orthorhombic Sr4Cu4BiSb3 (Imm2, no. 44)
functional: DFT-HSE06
energy of mixing ΔE_mix (reference states: SrCuBi and SrCuSb, both in space group P63/mmc): 1.529 meV atom⁻¹